Simulation summary

VMgO3 in Cmcm, (100) plane strained biaxially by +1.6%, remaining dimensions unchanged by r²SCAN -> largest spin moment on one atom 0.797 μB, energy relative to the unstrained cell 6.564 meV/atom, mean in-plane stress, positive in tension 4.588 GPa
CoMnO3 in R3, on the lattice of CoNbO3 by r²SCAN -> largest spin moment on one atom 2.907 μB
AgMnInTe3 in P1, +3% biaxial strain in the (100) plane by LDA+U -> largest spin moment on one atom 4.466 μB
NbCrBa2SO5 in I4mm by DFT-LDA (remark: not the ground state) -> largest spin moment on one atom 2.708 μB
NiK2Sr2O2Te2 in I4/mmm by HSE (remark: not the ground state) -> largest spin moment on one atom 1.751 μB
FeC2N2Se2 in C2/m by HSE (remark: not the ground state) -> largest spin moment on one atom 3.452 μB
AgTiF6 in P-1 by DFT-LDA -> largest spin moment on one atom 0.586 μB
InMn2AgTe4 in I-42m by r²SCAN+SOC -> largest spin moment on one atom 4.359 μB, largest orbital moment on one atom, in size 0.017 μB